compound & symmetry & theory & net moment [μB per atom] \\
\hline
monoclinic CsBa2MoF8 & P2/m, No. 10 & r2SCAN+U & 0.00 \\
tetragonal TiMnRhGa & I-4m2, No. 119 & r²SCAN & 0.00 \\
orthorhombic BaYNiS3 & Cmcm, No. 63 & r²SCAN & 0.00 \\
Y2Co3Ge & R-3m & r²SCAN & 0.62 \\